Calculated properties

At the ωB97M-V/SMD//B3LYP-D4 with no outer waters level, aqueous [MoO2(H3SiO4)(OH)(H2O)2] (distorted octahedral, singlet, ligand bound by 1 O, protonated at O ×3; ligand, in any protonation state: silicate) shows a Wiberg bond order from Mo to the ligand's O of 0.62, a lowest Wiberg bond order from Mo to oxo of 1.73, a highest Wiberg bond order from Mo to oxo of 1.74, a Wiberg bond order from Mo to hydroxide of 0.76 and a Wiberg bond order from Mo to water of 0.17.